Within B1WC, chalcopyrite magnesium silicon nitride is found to have a calculated energy band gap of 4.64 eV. In experiments on MgSiN2 (Pna21), the band gap is 5.6 eV (X-ray emission and absorption).
Within optB88-vdW, CuAl3As2Te2 (space group P-4m2) (remark: doubtful) is found to have a hole conductivity effective mass (directional harmonic mean) of 0.285 m_e.
LaTeCl (space group P4/nmm) was studied in DFT-r2SCAN, where its calculated minimum direct band gap equals 0.978 eV.
Within DD-RSH-CAM, Li2CdSiSe2Te2 (space group C2) is found to have a calculated energy band gap of 2.71 eV.
TlCdInI5Br (space group P1) was studied in DFT-PBEsol, where its E_form equals -0.76 eV atom⁻¹.
Within MACE-MPA-0 (machine-learned potential), MgYSn2 (space group P4/mmm) is found to have an E_form of -0.51 eV atom⁻¹.
Sc2HfN2 (space group Immm) was studied in HISS, where its atomic volume equals 13.8 Å³/atom.
Sn6O (space group P-31m) was studied in DFT-r2SCAN, where its atomic volume equals 24.3 Å³/atom.